First-principles data

We ran hybrid DFT (HSE06) on Zr-vacancy-assisted migration of Zr-site In in monoclinic ZrO2 (charge state -5) (remark: The guest and the vacancy have formal charges of one sign, so they may repel, and be kept together only by the definition) and found that its Em along [0 0 1] is 2.15 eV and its max. ETS over solute jumps is 1.74 eV.
We ran CCSD(T) embedded in RPA+ on Co migration by the interstitial mechanism in SiC (3C, charge +1, unpaired electrons: 2) (remark: The region's orbitals weren't clearly set apart from the rest in both structures, so the two regions may not be alike; The program warned of embedding_open_shell_cut; this method missed its lab check) and found that its three-dimensional diffusion barrier is 2.51 eV.